{"compound": "TiI4 adsorbed on α-cristobalite SiO2(101) with 2.4 –OSi(CH3)3 and 2.4 –OH per nm²", "system": "0.61 intact molecules per nm²", "method": "r2SCAN+rVV10", "remark": "distant slab atoms move, so it may depend on the cell's size; one of several forms of this termination", "net Bader charge on the adsorbate [e]": 0.06, "vacuum level shift on adsorption [eV]": 0.15}